{"compound": "RbMnSn2Br8", "space_group": "P-1", "method": "r2SCAN+U+rVV10", "field gradient Vzz (Rb) [×10²¹ V/m²]": 2.66, "field gradient's asymmetry (Rb)": 0.44, "quadrupole coupling size (Rb) [MHz]": 8.58, "highest NQR line (Rb) [MHz]": 4.43, "field gradient Vzz (Mn) [×10²¹ V/m²]": -3.39, "field gradient's asymmetry (Mn)": 0.35}
{"compound": "C14H18N2S6", "space_group": "P-1, no. 2", "method": "r2SCAN+rVV10", "mean Bader basin volume (C) [Å³]": 8.8, "mean Bader basin volume (H) [Å³]": 6.4, "mean Bader basin volume (N) [Å³]": 10.3, "mean Bader basin volume (S) [Å³]": 27.2}